Computed values

Q: What does r2SCAN meta-GGA give for the neutral Nb vacancy (site 2 of 2) in ZnAuNb4C2 (P-6m2) (32-site supercell)?
A: The mean outward shift of the defect site's first shell of neighbours is 0.079 Å and the largest shift of a host atom is 0.122 Å.